Calculated properties

Mg5Zn4Al4 (space group I4/m, no. 87), (101) surface plane, 3.8 Å slab; PBEsol+D3(BJ) (remark: doubtful); near-Fermi-level density of states (DOS, window half-width ≈ 0.2 eV) 0.536 states/eV per atom
TiAu4 (space group C2/m); HISS; near-Fermi-level density of states (DOS, window half-width ≈ 0.4 eV) 0.419 states/eV per atom
Ru6Co8CuAg (space group P1); hybrid DFT (HSE06) (remark: doubtful: it includes the strain energy of another functional's geometry); alloy formation enthalpy from the Cm parent compounds Ru3Co4Ag and Ru3Co4Cu 0.456 meV/atom
Ti4Mo3 (space group Cm), (010) surface, 4.7 Å film; DFT (r2SCAN); average nearest-neighbor distance 2.558 angstrom; film thickness (nucleus to nucleus) 3.062 angstrom; minimum atomic pair distance r_min 2.451 angstrom
TaMn2Ge (space group Fm-3m, no. 225), (110) surface plane, 10.4 Å slab; DFT-PBEsol; near-Fermi-level density of states (DOS, window half-width ≈ 0.2 eV) 0.709 states/eV per atom; spin polarisation near the Fermi level -32.09 %; maximum spin magnetic moment on a single atom 2.025 Bohr magnetons
LaAl3Si (space group I4mm); DFT (r2SCAN); near-Fermi-level density of states (DOS, window half-width ≈ 0.4 eV) 0.424 states/eV per atom
Cr3C2 (space group Cmcm, no. 63), Sb_Cr (site 1 of 2), on 1 of 18 sublattice sites; DFT-PBEsol; substitution energy 6.28 eV
CoNi2Al2, slab cut parallel to the (10-11) plane, slab thickness of about 9 Å, indexed in the ordered cell, Al atoms nearest the surface replaced with Cu; DFT (r2SCAN); magnetic moment per atom 0.42 μ_B/atom
NiPtAg4Cu10 (space group Pm, no. 6); SevenNet-l3i5 (machine-learned potential); V/N 13.7 Å³ per atom
In4Al4P3As5 (space group Cm), neutral In vacancy (site 4 of 4), 32-atom cell, from the pure elements; MS0 (remark: doubtful: it includes the strain energy of another functional's geometry); formation enthalpy 3.71 eV
stannite-type Cu2ZnSiTe4, Pb_Cu, on 1 of 8 sublattice sites; hybrid DFT (HSE06); theoretical maximum bandgap in the neighbourhood of the Fermi energy 0.419 eV; theoretical E_LUMO − E_HOMO 0.000 eV; vs experimental value: undoped Cu2ZnSiTe4 (stannite, I-42m): band gap 1.47 eV (300 K, direct)
LaRuNAs (space group P4/nmm); hybrid DFT (HSE06); near-Fermi-level density of states (DOS, window half-width ≈ 0.2 eV) 0.237 states/eV per atom